Simulation summary

Compound; Space group; Case; Functional; Result
Y₃Zr₂N₄; P3̄m1; -; DFT (r2SCAN); "E_surf for the lowest-energy termination of the most easily formed face in the N-rich limit 1.15 J/m^2; Φ (lowest-energy face, lowest-energy termination, N-rich limit) 3.54 eV"
Sc₃TaN₄; Cmmm; -; DFT (r2SCAN); E_surf for the lowest-energy termination of the most easily formed face in the N-rich limit 1.35 J/m^2
Sc₂HfN₃; P3̄m1; rich: N; DFT (PBEsol); "E_surf for the lowest-energy termination of the most easily formed face in the N-rich limit 1.52 J/m^2; Φ (lowest-energy face, lowest-energy termination, N-rich limit) 2.33 eV"
Zr₄Re₂N; Fd3̄m; -; DFT (r2SCAN); E_surf for the lowest-energy termination of the most easily formed face in the N-rich limit 1.53 J/m^2
Hf₂CN; R3̄m; -; DFT (r2SCAN); "E_surf for the lowest-energy termination of the most easily formed face in the N-rich limit 1.77 J/m^2; Φ (lowest-energy face, lowest-energy termination, N-rich limit) 2.68 eV"
Nb₄N₅; I4/m; -; DFT (r2SCAN); E_surf for the lowest-energy termination of the most easily formed face in the N-rich limit 1.32 J/m^2
ScTi₄N₆; C2/m; rich: N; DFT (r2SCAN); "E_surf for the lowest-energy termination of the most easily formed face in the N-rich limit 1.03 J/m^2; Φ (lowest-energy face, lowest-energy termination, N-rich limit) 3.27 eV"
Ti₃SnN₂; P6₃/mmc; -; DFT (r2SCAN); "E_surf for the lowest-energy termination of the most easily formed face in the N-rich limit 1.36 J/m^2; Φ (lowest-energy face, lowest-energy termination, N-rich limit) 3.35 eV"